r2SCAN+rVV10 predicts that GeFBr (#11) (at the lattice parameters of SnFBr) has an electron effective mass m* of 0.63 m_e.
v2-sregTM gives C10H6P4O4 (Fmmm) an electron effective mass m* of 0.19 m_e.
r2SCAN predicts that MgB4 (Pnma) (+1.2% biaxial strain in the (100) plane) has an electron effective mass m* of 0.44 m_e.
PBEsol gives Rb$_{2}$SnSb$_{2}$ (#72) an electron effective mass m* of 1.17 m_e.
PBEsol gives Ag$_{2}$ScGaS$_{4}$ (#121) an electron effective mass m* of 0.88 m_e.
PBEsol+D3(BJ) predicts that Rb$_{2}$BaCd$_{2}$S$_{4}$ (#12) has an electron effective mass m* of 0.28 m_e.
PBEsol gives Mg5SSeTe3 (R3m, No. 160) (-1.2% strain applied along the [1-100] axis) an electron effective mass m* of 0.20 m_e.
PBEsol gives SrMgS$_{2}$O$_{8}$ (#148) an electron effective mass m* of 0.49 m_e.
HSE06 predicts that PbBiSbB2O7 (R3) (on the lattice of BaBiSbB2O7) has an electron effective mass m* of 0.60 m_e.
optPBE-vdW gives BaHfAs$_{2}$O$_{8}$ (#164) an electron effective mass m* of 0.48 m_e.
r2SCAN predicts that MnNiTe (#160) (remark: doubtful) has an electron effective mass m* of 0.07 m_e.
mTASK predicts that C$_{22}$H$_{12}$S$_{2}$ (#1) has an electron effective mass m* of 2.76 m_e.